{"compound": "SiO2 on the polar faces of 4H-SiC", "system": "C atom (bonded to 1 C at 1.58 Å and 3 Si at 1.91 to 1.95 Å; 1.7 Å from the defect's centre; 3.2 Å into the 4H-SiC from the interface at the C face (000-1) of 4H-SiC) at a Si vacancy (charge +1; spin moment 1 μB; 3.8 Å into the 4H-SiC from the interface at the C face (000-1) of 4H-SiC) in a stack", "method": "hybrid DFT (HSE06)", "remark": "one small model of the interface; atoms move off their sites", "carbon partial atomic charge (IAO scheme, ground state) [e]": -0.75}